Calculated properties

Within DFT (PBEsol), the band of the antisymmetric Si-H stretch of SiH3 bonded to Ge (2 modes per cell) at the reacting site after the step SiH4(g) → SiH3* + H* (at two bonded surface atoms (bare Ge and bare Ge)) on Ge(110) covered with hydrogen except at the reacting site (1.4 nm² supercell) (remark: not checked against measurements; the product may have lower forms) is found to have an IR intensity per cell with the field normal to the surface of 2.0 km/mol.
A suspended (100)-oriented film, 0.39 nm in thickness, of Ir (Fm-3m, No. 225) (2 monolayers) was studied in PBEsol on rescaled r2SCAN geometries (remark: this method missed its lab check on elements' work functions; the relaxation wasn't fully converged), where its work function Φ equals 5.84 eV.
Within HSE06 on r2SCAN geometries, an O atom (bonded to 1 In and 2 Ga; 2.92 Å from the defect) at an O vacancy holding one H (charge +1; as H on metal; the missing O was bonded to 1 In and 3 Zn; nearest metals Zn at 1.8 Å, Zn at 2.0 Å, In at 2.2 Å, Zn at 2.6 Å and Ga at 3.3 Å) in glassy InGaZnO4 (remark: such values missed their lab check; a learned potential made the glass) is found to have an electric quadrupole coupling constant C_Q of the O-17 nucleus of 5.15 MHz.
Within harmonic transition-state theory on RPBE//rev-vdW-DF2, the reaction of surface-bound Mo(NH2)I with one hydrogen adatom that leaves Mo(NH2) and HI adsorbed on the Mo/N-terminated (001) face of beta-phase Mo2N (remark: the program warned about an electronic state; a much lower path may exist; no saddle, and the path may rise further) is found to have a log₁₀(k_1/s⁻¹), forward step, per site with θ = 1 for each adsorbed reactant, T = 200 °C of -22.2, a log₁₀(k_1/s⁻¹), forward step, per site with θ = 1 for each adsorbed reactant, T = 300 °C of -16.2, a log₁₀(k_1/s⁻¹), forward step, per site with θ = 1 for each adsorbed reactant, T = 400 °C of -12.0 and a log10(k_rev/s⁻¹) at 300 °C, per site at unit coverages of 5.9.
Within DFT (r2SCAN), InP (F-43m, No. 216) ((100) equi-biaxial tensile straining with free Poisson relaxation perpendicular to the plane) is found to have an E_strain at 12% biaxial strain of 166.0 meV/atom, an E_strain at 14% biaxial strain of 216.9 meV/atom, an E_strain at 16% biaxial strain of 272.4 meV/atom, an E_strain at 18% biaxial strain of 331.5 meV/atom, an E_strain at 20% biaxial strain of 392.8 meV/atom and an E_strain at 22% biaxial strain of 455.0 meV/atom.
Within DFT (r2SCAN), Ag on Si's site in Ti5Si3 (P63/mcm) is found to have a local magnetic moment on Ag of 0.0 μ_B, an Ω_rel of 5.8 Å3, a nearest Ag–Ti separation of 2.65 Å and a nearest Ag–Si separation of 2.97 Å.
An O atom (bonded to 1 In and 3 Zn; to 1 In and 2 Zn without the defect; 3.75 Å from the defect) at interstitial H (charge +1; as a hydroxyl; nearest metals Zn at 2.4 Å, In at 2.5 Å, Ga at 2.6 Å, Ga at 2.9 Å and In at 2.9 Å) in amorphous InGaZnO_x (In/Ga/Zn molar ratio 3/1/2) was studied in DFT (r2SCAN) (remark: not checked against measurements; a learned potential made the glass; includes a lasting rearrangement of the glass; without the cell's charged background, about 0.2 eV higher per unit of positive charge; with the core hole its sign may differ), where its O 1s binding energy shift in the initial-state approximation, relative to the O mean in the pristine film equals 0.01 eV and its initial-state O 1s core-level shift (CLS) from the same atom's binding energy in the pristine structure equals 0.15 eV.
A suspended (001)-oriented film, 1.07 nm in thickness, of Al3Ti (I4/mmm, No. 139) (D022 structure, 5 atomic layers, both faces Al-terminated) was studied in DFT (r2SCAN), where its electronic density of states at the Fermi energy, N(E_F) equals 0.406 states/(eV atom).
monoclinic (P21/c) ZrO2 with La on 3.12% of the cation sites and Cl on 1.56% of the anion sites (stress-free, one quasi-random Zr31LaO63Cl cell) was studied in r2SCAN+rVV10 (remark: not checked against measurements), where its mean optical dielectric constant equals 4.93.
Within LDA on r2SCAN+rVV10 geometries, a free-standing (100) film of 6 cation layers cut from antipolar orthorhombic (Pbca) HfO2 (indexed on a 10.0 × 5.2 × 5.0 Å cell, at -3% biaxial strain, bare) (remark: not checked against measurements) is found to have an energy of the equally strained parent crystal relative to the unstrained bulk monoclinic (P21/c) phase of 72.5 meV per cation.
Within r2SCAN-D4/SMD//B3LYP-D4, HF + SiF(OH)2(NHSiH3) → SiH3(NH2) + SiF2(OH)2 (in water) (undissociated solutes at 1 mol L⁻¹ in pure water, no explicit solvent molecules) (remark: checked against only a few measurements; the continuum hydrates HF too weakly) is found to have a reaction free energy at 25 °C of -70.2 kJ/mol.
An In atom (with a share of the trapped electrons; neighbours O at 2.14, 2.17, 2.28, 2.28 and 2.43 Å; nearest metal Zn at 2.78 Å; 1.8 Å from the defect) at an O vacancy (charge 0; the missing O was bonded to 2 In and 1 Zn; nearest metals In at 1.7 Å, Zn at 1.7 Å, In at 1.8 Å, Zn at 3.4 Å and Zn at 3.5 Å) in a-InZnO (In:Zn = 1:1) was studied in HSE06 on r2SCAN geometries (remark: such values missed their lab check, which had only other elements; a learned potential made the glass), where its ¹¹⁵In C_Q equals 229 MHz and its asymmetry parameter of the nuclear quadrupole interaction equals 0.65.